| Crystal | Symmetry | Case | Functional | Remark | Result |
|---|---|---|---|---|---|
| ordered In0.8Ga0.2P0.8As0.2 | Imm2, No. 44 | - | r²SCAN | - | calculated minimum vertical band gap 0.879 eV |
| CoNbB2 | Pnma, No. 62 | Zn-for-Co substitution, on 1 of 8 sublattice sites | vdW-DF2 | doubtful: it includes the strain energy of another functional's geometry | substitution energy E_sub 1.53 eV |
| Fe2IrRh6 | C2/m | (100) surface, 12.4 Å film | HSEsol | doubtful | work function Φ 5.00 eV |
| ordered Mg0.75Zn0.25Se | P-43m, No. 215 | Sb-for-Se substitution, on 1 of 16 sublattice sites | HSE | - | calculated widest band gap in the vicinity of the Fermi level 1.816 eV; calculated HOMO-LUMO gap 0.000 eV; total spin moment per cell 1 μ_B; largest single-site spin moment (m_max) 0.290 μ_B |
| Cu3NiCo3 | Imm2, No. 44 | - | PET-OMat-S (machine-learned potential) | - | arithmetic mean of the Voigt and Reuss shear moduli 73.90 GPa; VRH-averaged elastic modulus E 193.6 GPa; Poisson's ratio (Voigt–Reuss–Hill average) 0.310; longitudinal sound velocity v_l (polycrystalline) 5.460 km/s; polycrystalline shear wave velocity 2.866 km/s; Debye temperature derived from elastic moduli 426.1 K |
| SnRuLi2O6(100) slab | Pnn2, No. 34 | 4.9-Å-thick slab | vdW-DF | doubtful: it includes the strain energy of another functional's geometry | E_surf 0.79 J/m^2 |
| ZnCd4Se2S3 | C2 | - | Stillinger-Weber (force field) | - | arithmetic mean of the Voigt and Reuss shear moduli 37.05 GPa; VRH-averaged elastic modulus E 92.75 GPa; Γ-point frequency of the computational cell's topmost phonon branch 420.3 cm-1; mixing energy relative to ZnCd4Se5 and ZnCd4S5 in the I-4 structure 4.416 meV/atom; Poisson's ratio (Voigt–Reuss–Hill average) 0.252; longitudinal sound velocity v_l (polycrystalline) 4.668 km/s |
| stannite MnCu2GeSe4 | - | neutral antisite Se on the Ge sublattice, 32 atoms/cell | optPBE-vdW | - | density of states N(E) averaged over approximately E_F ± 0.4 eV 0.242 states/eV per atom; spin polarization ratio near the Fermi energy 9.00 %; total spin moment per cell 19.62 μ_B; largest single-site spin moment (m_max) 4.117 μ_B |
| Ni4ZrP2(001) slab | P42/mnm, No. 136 | 7.1-Å-thick slab | GGA-PBEsol | - | density of states N(E) averaged over approximately E_F ± 0.2 eV 0.766 states/eV per atom |
| Ba3SrIr8Cu2Sb6 | Fmm2 | - | r²SCAN | - | average volume per atom 21.7 Å³ per atom |
| Pt2FeV(100) slab | Pmmn, No. 59 | 6.4-Å-thick slab | r²SCAN | doubtful | work function Φ 4.86 eV |
| ordered Mg0.25Cd0.5Hg0.25S | I-42m, No. 121 | P-for-S substitution, on 1 of 16 sublattice sites | PET-OMat-S (machine-learned potential) | - | substitution energy E_sub 1.98 eV |